Calculated properties

At the RPBE//rev-vdW-DF2 level, the reaction cyclo[C(CH2CH3)(O)CHCHCHCHCH]* → cyclo[C(CH2CH3)(O)CCHCHCHCH]* + H* on Mo(321) (remark: not checked against measurements) shows a reaction energy with each species adsorbed separately of 0.07 eV.

At the HSE06 on r²SCAN geometries level, an In atom (bonded to 6 O; 3.71 Å from the defect) at an O vacancy holding two H (charge +2; as one H on metal and a hydroxyl; the missing O was bonded to 3 In and 1 Zn; nearest metals In at 2.1 Å, In at 2.1 Å, In at 2.6 Å, Zn at 2.7 Å and In at 3.6 Å) in a-InGaZnO (In:Ga:Zn = 5:1:3) (remark: such values missed their lab check, which had only other elements; a learned potential made the glass; includes a lasting rearrangement of the glass) shows a QCC C_Q for In-115 of 108 MHz.